First-principles data

Q: What does a collision-limit estimate on ωB97M(2)//PBE0-D3(BJ) with Lindemann falloff give for the gas-phase reaction Al(N(CH3)2)2Cl → Al(N(CH3)2)Cl + N(CH3)2 (remark: not checked against measurements)?
A: The log10 of an upper bound on the rate constant in s⁻¹ at 300 °C, in 100 Pa of N2 is -15.0.

Q: What does a collision-limit estimate on ωB97M-V//PBE0-D3(BJ) with Lindemann falloff give for the gas-phase reaction CH3N(CH3)CHCHN(CH3)CH3 → 2 CH3N(CH)CH3 (remark: not checked against measurements)?
A: The log10 of an upper bound on the rate constant in s⁻¹ at 300 °C, in 100 Pa of N2 is -12.4.

Task: estimate the a collision-limit estimate on PBE0-D3(BJ) with Lindemann falloff result for the gas-phase reaction Hf(N(CH3)2)4 → Hf(N(CH3)2)3 + N(CH3)2 (remark: not checked against measurements).
Answer: log10 of an upper bound on the rate constant in s⁻¹ at 300 °C, in 100 Pa of N2 -14.4

Task: estimate the transition-state theory on ωB97M-V//PBE0-D3(BJ) with Lindemann falloff result for the gas-phase reaction Ir(acac)(cod) → Ir(CH3)(cod) + CH3C(O)CHCO (acac: acetylacetonate, cod: 1,5-cyclooctadiene) (remark: this method missed its lab check on main-group rates; the saddle lies below the separated products; a bond opens before this saddle, over an unknown barrier).
Answer: log10 of an upper bound on the rate constant in s⁻¹ at 300 °C, in 100 Pa of N2 -7.2

Q: What does a collision-limit estimate on ωB97M-V//PBE0-D3(BJ) with Lindemann falloff give for the gas-phase reaction BHI2 → BI2 + H (remark: not checked against measurements)?
A: The log10 of an upper bound on the rate constant in s⁻¹ at 300 °C, in 100 Pa of N2 is -26.2.

Q: What does a collision-limit estimate on PBE0-D3(BJ) with Lindemann falloff give for the gas-phase reaction AlCpI2 → AlCpI + I (remark: not checked against measurements)?
A: The log10 of an upper bound on the rate constant in s⁻¹ at 300 °C, in 100 Pa of N2 is -10.9.

Task: estimate the a collision-limit estimate on PBE0-D3(BJ) with Lindemann falloff result for the gas-phase reaction BHI2 → BHI + I (remark: not checked against measurements).
Answer: log10 of an upper bound on the rate constant in s⁻¹ at 300 °C, in 100 Pa of N2 -18.6

Task: estimate the a collision-limit estimate on PBE0-D3(BJ) with Lindemann falloff result for the gas-phase reaction IrH(PF3)4 → IrH(PF3)3 + PF3 (remark: not checked against measurements).
Answer: log10 of an upper bound on the rate constant in s⁻¹ at 300 °C, in 100 Pa of N2 4.3